RhMoP (Pnma), compare: mixture / LDA / theoretical band gap in LDA 0.00 eV
NbUC2 (R-3m), compare: elements / LDA / theoretical band gap in LDA 0.00 eV